Formula	Case	Functional	Remark	Bond distance R_O–O [Å]	Highest harmonic wavenumber of the defect with the host atoms frozen [1/cm]	Average partial charge of that oxygen from Bader analysis [e]
an interstitial O2 molecule in amorphous InGaZnO4	charge -2, as a peroxide ion, with O bonded to In at 2.24 Å, In at 2.29 Å, and O bonded to Ga at 1.92 Å, In at 2.23 Å	r²SCAN	a learned potential made the glass	1.491	843	-0.70